Calculated properties

Crystal	Symmetry	Case	Theory	Result
Sr7Mn4O12 (strontium manganese oxide)	P2_1/c, no. 14	(010) slab, terminated by O over O, SrMn and O	r²SCAN+U	outer atoms move out from slab middle (O) -0.06 Å
Al2S3 (aluminum sulfide)	R-3c, no. 167	(0001) slab, terminated by Al over 3 S	DFT-r2SCAN	outer atoms move out from slab middle (Al) -1.86 Å